crystal  symmetry  system  functional  remark  result
MgIn2Se4  Fd-3m  neutral Mg interstitial, 28-atom cell, from the pure elements  DFT-PBEsol  -  formation energy -0.32 eV
Ti2GaN  P63/mmc  -  HISS  -  density of states within about 0.4 eV of the Fermi level 0.290 states/eV per atom
CoMnZn2  I4/mmm  (100) facet, 5.5 Å slab  SOGGA  doubtful: it includes the strain energy of another functional's geometry  surface energy 1.97 J/m2
Ti3Ir2CuGaAl2  Amm2  (010) surface, 6.2 Å film  DFT-r2SCAN  -  surface energy 2.51 J/m2
Pd3AuSn2Sb6  R-3  -  DFT-PBEsol  -  density of states within about 0.4 eV of the Fermi level 0.454 states/eV per atom
La6As3TeSe2  P-1  -  DFT-r2SCAN  -  lattice constant a 4.384 Å; lattice constant b 8.832 Å; lattice constant c 9.856 Å
MoIr5Al4  P4/mmm  -  DFT-PBEsol  -  volume 13.6 Å³/atom
MoNi7  Fm-3m  -  r2SCAN+rVV10  -  density of states within about 0.4 eV of the Fermi level 1.145 states/eV per atom; spin polarisation near the Fermi level -30.37 %; largest spin moment on one atom 0.925 μB
Hf2InNi4Zn  P-3m1  (10-10) facet, 3.6 Å slab  DFT-PBEsol  -  surface energy 2.52 J/m2
FeGaSc4  -  thin film exposing the (010) face, thickness ≈ 12 Å, indices referred to the ordered cell, Hf substituted for the outermost Sc  DFT-HSE06  -  work function 3.56 eV
Cl2KTl  R-3m  -  DFT-r2SCAN  -  lattice constant a 4.485 Å; lattice constant c 22.24 Å
WMoSe3Te  Pmm2  P substituting for Se (site 2 of 3), 1 in 12  DFT (LDA)  -  calculated widest gap near the Fermi level 0.383 eV; calculated gap between filled and empty levels 0.000 eV
MgY2GeO6  R-3  (11-20) surface, 10.8 Å film  vdW-DF3-opt1  -  electron affinity 3.08 eV
AlFeIrNb  F-43m  (110) facet, 8.6 Å slab  DFT-r2SCAN  -  mean distance to the nearest neighbour 2.585 Å; distance between the film's outermost nuclei 6.603 Å; shortest distance between two atoms 2.545 Å
α-AlH4Na  -  (101) facet, 13.5 Å slab  WC  doubtful: it includes the strain energy of another functional's geometry  surface energy 0.26 J/m2
In3Al2P5  C2  -  DFT-PBEsol  -  lowest optical phonon at the zone centre (negative if imaginary) 79.76 cm⁻¹